O6 Sn1 Sr2 Ti1 [P4/mmm], -0.5% [100] uniaxial strain
functional: DFT-PBEsol
energy relative to the unstrained structure: 0.285 meV atom⁻¹
uniaxial stress (tension positive): -1.270 GPa

C6 Mo3 Nb1 W2 [P3m1], +4.5% [11-20] uniaxial strain
functional: DFT-r2SCAN
mean atomic volume: 10.8 Å^3/atom

La1 Na1 O6 Zr2 [Cm]
functional: GW (G₀W₀@PBEsol)
calculated lowest direct bandgap: 5.629 eV

C1 Cr1 N1 Ti1 [Cm]
functional: DFT-PBEsol
minimum distance from Cr to its nearest neighbors: 2.022 Å
maximum first-shell bond length around chromium: 2.102 Å